Ti(0001) with S at the transition state for inward diffusion, S coverage 1.9 atoms/nm², between the most stable surface site and the most stable subsurface site up to 2.15 Å deep
functional: rev-vdW-DF2
remark: magnetic, but relaxed without spin; a whole plane shifted sideways, so it may depend on the slab's size; rough, as the saddle is mainly a motion of other atoms
vibrational frequency of S in the fixed host (lower of two modes across the path): 272 cm⁻¹
vibrational frequency of S in the fixed host (higher of two modes across the path): 361 cm⁻¹

interstitial sulfur just below the silicon-terminated (112) surface of tetragonal WSi2, S in its lowest-energy position at depths up to 2.15 Å, 1.2 atoms nm⁻²
functional: rev-vdW-DF2
remark: metastable, as a structure with a displaced host atom lies over 1 eV lower
vibrational frequency of S in the fixed host (lowest of three modes): 306 cm⁻¹
vibrational frequency of S in the fixed host (middle of three modes): 326 cm⁻¹
vibrational frequency of S in the fixed host (highest of three modes): 463 cm⁻¹